First-principles data

Compound, Space group, System, Functional, Remark, "Direct NMP hole capture cross section, 300 K, charge state -2 [cm²]", "Direct NMP hole capture cross section, 150 K, charge state -2 [cm²]", "Direct NMP hole capture cross section, 450 K, charge state -2 [cm²]", "Nonradiative hole capture coefficient at 300 K, direct multiphonon emission, for a centre initially in charge state -2 [cm³/s]", "Ea(σp) near 300 K, q = -2 before capture [eV]"
ZnGaInO4, P2/m, "Li–vacancy complex (Li_Zn–V_In), with an ordered cation distribution, In sublattice site surrounded by 6 O at 2.19 Å on average, net spin moment 1 μB when the charge is -1 and 2 μB when it is -2, in a metastable geometry when it is -1", HSE06 + one-dimensional multiphonon theory, "may be a broken-symmetry spin state; one charge is never the lowest (negative U); from an extrapolated curve; near or past the s-wave limit, so it only shows fast capture; such values missed their lab check badly, and real capture can be far faster", 2e-12, 4.2e-12, 1.2e-12, 1.6e-05, -0.03